formula; case; functional; remark; Hf 4f7/2 relative binding energy (substrate line set to zero) [eV]
am-HfO2 with a surface OH concentration of 6.7 per nm²; "surface Hf atom (bonded to 6 O, and to F of the adsorbate; 3.3 Å below the adsorbate-free surface's top heavy atom) beside intact adsorbed CH3F, coverage 0.84 per nm²"; PBEsol ΔSCF on r2SCAN+rVV10 geometries; "its lab check passed, but had no case like this; one small patch, and a learned potential made the glass; less sure for a transition metal in a compound"; 0.31